First-principles data

Ga2AlSb3 (space group P3m1), neutral Ga vacancy (site 1 of 2), 24-atom cell, from the pure elements | rSCAN (remark: doubtful: it includes the strain energy of another functional's geometry) | E_form 2.56 eV
Ge3Si6C (space group Cm), neutral silicon vacancy (site 5 of 6), 30-atom supercell, elemental reference states | DFT (PBEsol) | E_form 2.13 eV
KHg2 (space group Imma), neutral mercury vacancy, K-rich limit, 24-atom supercell | PET-OMat-S (machine-learned potential) | E_form 0.04 eV
In3GaN4 (space group P-43m), neutral indium antisite on the gallium site, 32-atom supercell, elemental reference states | DFT (PBEsol) | E_form 1.06 eV
zinc silicon nitride (space group R3m), neutral nitrogen vacancy (next to 3 Si and 1 Zn), biaxially strained by -1.2% in the (0001) plane (ordered-cell indices), supercell of 28 atoms, chemical potentials of the pure elements | DFT (PBE) (remark: doubtful: it includes the strain energy of another functional's geometry) | E_form 4.68 eV
SnZnSe2 (space group R3m), neutral Sn vacancy, 28-atom cell, from the pure elements | PBE+D3 (remark: doubtful: it includes the strain energy of another functional's geometry) | E_form 1.61 eV
InGaS3 (space group R32), neutral In-on-Ga antisite, 30-atom cell, from the pure elements | DFT (PBEsol) | E_form 0.03 eV
HfMoCN (space group P3m1), neutral molybdenum vacancy, 36-atom supercell, elemental reference states | DFT-LDA | E_form 5.51 eV